Compound & Symmetry & Case & Functional & Shortest Sc–Sc distance [angstrom] & Minimum Sc–Al nearest-neighbor distance [angstrom] & Shortest Al–Al distance [angstrom] \\
\hline
Al$_2$Sc & Fd$\bar{3}$m & randomly distributed substitutional Al on Sc sites, 5.9 defects per 100 lattice sites, i.e. 18% of the Sc sublattice & DFT-PBEsol & 3.21 & 3.00 & 2.61 \\
Al3Sc & Pm-3m & randomly placed Al atoms on Sc sites, 12.0 per 100 lattice sites, or 48% of the Sc sites & DFT-PBEsol & 3.94 & 2.79 & 2.79 \\